{"compound": "NO(ads) on bare cubic-phase TaN(100), distorted", "system": "non-dissociative adsorption, θ = 0.65 nm⁻²", "method": "rev-vdW-DF2", "remark": "the thin slab distorts; the surface is metastable, as it has a lower form; a bond of the surface opens", "shortest N(adsorbate)-Ta(surface) bond length [angstrom]": 1.84}